{"formula": "Ga3Ge2La3Mn(10-10)", "sg": "No. 189", "case": "slab thickness = 6.2 Å", "xc": "HSE06", "remark": "not the ground state", "net magnetic moment [μB per atom]": 0.45}
{"formula": "O4Sn3", "sg": "No. 14", "xc": "r2SCAN+D3(BJ)", "mean electron effective mass [electron masses]": 0.53}
{"formula": "AgHgRbSe2", "sg": "No. 12", "xc": "SevenNet-0 (machine-learned potential)", "remark": "doubtful: it relaxed to a cell whose proportions differ from the given one's by over 8%", "volume [Å³ per atom]": 32.7}
{"formula": "Sc5Sb4Te", "sg": "I4/m", "case": "(001) surface, 8.7 Å film", "xc": "HSE06", "work function [eV]": 3.71}
{"formula": "Ag2Au8InSn", "sg": "No. 12", "xc": "N12", "calculated band gap [eV]": 0.00}
{"formula": "Ba4I2PdSe", "sg": "No. 10", "case": "neutral Se-on-Pd antisite defect, 32-atom cell, μi = μi(pure element)", "xc": "PBEsol", "formation energy [eV]": -3.36}
{"formula": "Cu2O3Si", "sg": "No. 36", "case": "substitutional Al impurity at the Si site, 1 out of 6", "xc": "RS-DDH", "calculated widest gap near the Fermi level [eV]": 2.482, "calculated gap between filled and empty levels [eV]": 0.491, "net spin moment of the cell [μB]": 1, "largest spin moment on one atom [μB]": 0.233}
{"formula": "GeHfO4(100)", "sg": "No. 141", "case": "slab thickness = 10.0 Å", "xc": "HSE06", "mean distance to the nearest neighbour [Å]": 1.807, "distance between the film's outermost nuclei [Å]": 9.084, "shortest distance between two atoms [Å]": 1.730}
{"formula": "NbRhAs", "sg": "Pnma", "xc": "PBEsol", "density of states within about 0.4 eV of the Fermi level [states/eV per atom]": 0.687, "shear modulus (Hill average) [GPa]": 76.59, "Young's modulus (Hill average) [GPa]": 206.6, "highest zone-centre vibration of the computed cell [cm⁻¹]": 279.4, "Poisson's ratio (Hill average)": 0.349, "longitudinal speed of sound in a polycrystal [km/s]": 5.764}
{"formula": "C2CuSbSc4", "sg": "No. 187", "case": "substitutional Pb impurity at the Sb site, 1 out of 4", "xc": "r2SCAN", "remark": "doubtful: the cells may differ in a second way, such as a distortion that only some of them made, so their differences needn't come from the stated change", "mean distance from the doped site to its 12 nearest neighbours [Å]": 3.261}
{"formula": "Mg2SiO4", "sg": "Cmc21", "case": "Cd substituting for Mg (4-fold site), 1 in 20", "experiment": "undoped Mg2SiO4 (forsterite, Pnma): band gap = 8.7 eV (300 K, normal-incidence specular reflectance)", "xc": "LDA", "calculated widest gap near the Fermi level [eV]": 4.290, "calculated gap between filled and empty levels [eV]": 4.290}
{"formula": "Sc6ZnSe5", "sg": "C2/m", "case": "(010) surface, 11.4 Å film", "xc": "PET-OMat-S (machine-learned potential)", "surface energy [J/m²]": 0.78}
{"formula": "Ge2Nb2Ti", "sg": "No. 127", "xc": "PET-MAD-S 1.6 (machine-learned potential)", "formation energy [eV per atom]": -0.59}
{"formula": "HfMn2Nb(110)", "sg": "No. 123", "case": "slab thickness = 4.3 Å", "xc": "MACE-MPA-0 (machine-learned potential)", "surface energy [J/m²]": 1.90}
{"formula": "Pt2RhTi3", "sg": "No. 123", "xc": "r2SCAN+SOC", "volume [Å³ per atom]": 15.1}
{"formula": "ordered PdTe1.25S0.75", "sg": "No. 156", "xc": "r2SCAN+rVV10", "density of states within about 0.4 eV of the Fermi level [states/eV per atom]": 0.427}